Q: What does r2SCAN with HSE06 band edges give for a sodium substitutional on aluminum in Al3 In1 P4 (space group P-43m) (atomically ordered alloy, growth limit most favourable to defect formation, sodium and aluminum chemical potentials of -0.77 and -1.24 eV, respectively, measured from the elements) (remark: an unsure finite-size correction; not checked against measurements)?
A: The ΔEf(q = +4) with the Fermi energy at the VBM is 2.80 eV.

Task: estimate the HSE result for magnesium at an interstitial site in S3 Se1 Zn4 (space group P-43m) (ordered compound, μi set to the pure elements) (remark: a lower state may be missing; the guest may have taken a host atom's site; not checked against measurements).
Answer: ΔEf(q = 0) with the Fermi energy at the VBM 2.77 eV

Task: estimate the r2SCAN+rVV10 with HSE06 band edges result for a boron substitutional on antimony in Al2 As1 Sb1 (space group P-4m2) (atomically ordered alloy, growth limit most favourable to defect formation, boron and antimony chemical potentials of -0.1 and -0.48 eV, respectively, measured from the elements) (remark: not checked against measurements).
Answer: ΔEf(q = -2) with the Fermi energy at the VBM 3.49 eV and E_form (EF at midgap) 2.16 eV

Q: What does HSE give for a gallium substitutional on bismuth in Bi1 Sb1 Te3 (space group P2/m) (ordered compound, μi set to the pure elements) (remark: an unsure finite-size correction; a lower state may be missing; not checked against measurements)?
A: The ΔEf(q = -2) with the Fermi energy at the VBM is 1.02 eV.

Q: What does r2SCAN with HSE06 band edges give for a titanium substitutional on aluminum in luzonite Ga3AlAs4 (space group P-43m) (atomically ordered alloy, growth limit most favourable to defect formation, titanium and aluminum chemical potentials of -2.13 and -1.25 eV, respectively, measured from the elements) (remark: not checked against measurements)?
A: The ΔEf(q = +1) with the Fermi energy at the VBM is 1.01 eV, the ΔEf(q = 0) with the Fermi energy at the VBM is 1.71 eV, the ΔEf(q = -1) with the Fermi energy at the VBM is 3.01 eV and the E_form (EF at midgap) is 1.71 eV.

Task: estimate the r2SCAN+rVV10 with HSE06 band edges result for a potassium substitutional on indium in zinc-blende InSb (space group F-43m) (under the most favourable growth conditions for the dopant, Δμ_K = -1.29 eV and Δμ_In = -0.41 eV relative to the elemental phases) (remark: an unsure finite-size correction; not converged with the cell's size; not checked against measurements).
Answer: ΔEf(q = 0) with the Fermi energy at the VBM 2.53 eV, ΔEf(q = -1) with the Fermi energy at the VBM 3.33 eV, ΔEf(q = -2) with the Fermi energy at the VBM 4.01 eV and E_form (EF at midgap) 2.53 eV

Task: estimate the r2SCAN with HSE06 band edges + a polaron self-interaction correction result for a gold substitutional on lanthanum in rhombohedral perovskite LaAlO3 (under the most favourable growth conditions for the dopant, Δμ_Au = 0 eV and Δμ_La = -8.14 eV relative to the elemental phases) (remark: a lower state may be missing; not checked against measurements).
Answer: ΔEf(q = +1) with the Fermi energy at the VBM 2.84 eV

Task: estimate the HSE result for a sodium substitutional on gallium in β-Ga2O3 (Wyckoff letter i, multiplicity 4, first shell of 6 O, mean neighbour distance 1.99 Å, atoms exchanged with the pure elements) (remark: not checked against measurements).
Answer: ΔEf(q = 0) with the Fermi energy at the VBM 6.03 eV

Q: What does r2SCAN with HSE06 band edges + a polaron self-interaction correction give for a sodium substitutional on magnesium in Mg1 O2 Zn1 (space group Pmc2_1) (atomically ordered alloy, growth limit most favourable to defect formation, sodium and magnesium chemical potentials of -1.72 and -4.85 eV, respectively, measured from the elements) (remark: the host itself is unstable; the chemical potentials are unsure; not checked against measurements)?
A: The ΔEf(q = 0) with the Fermi energy at the VBM is 1.59 eV.

Task: estimate the r2SCAN with HSE06 band edges result for lithium at an interstitial site in Al3 As4 In1 (space group P-43m) (ordered alloy, under the most favorable growth conditions for the defect, Δμ_Li = -0.92 eV relative to the elemental phase) (remark: a lower state may be missing; not checked against measurements).
Answer: ΔEf(q = +1) with the Fermi energy at the VBM -0.61 eV and E_form (EF at midgap) 0.46 eV

Q: What does r2SCAN with HSE06 band edges give for a niobium substitutional on gallium in Al1 Ga3 P4 (space group P-43m) (atomically ordered alloy, growth limit most favourable to defect formation, niobium and gallium chemical potentials of -1.22 and -0.06 eV, respectively, measured from the elements) (remark: the defect may not keep this charge in a larger cell; not checked against measurements)?
A: The ΔEf(q = -2) with the Fermi energy at the VBM is 7.76 eV.

Task: estimate the HSE result for a palladium substitutional on magnesium in MgAl2O4 spinel (space group Fd-3m) (chemical potentials referenced to the elemental phases) (remark: a hybrid suits this metal reservoir poorly; not checked against measurements).
Answer: ΔEf(q = -2) with the Fermi energy at the VBM 17.29 eV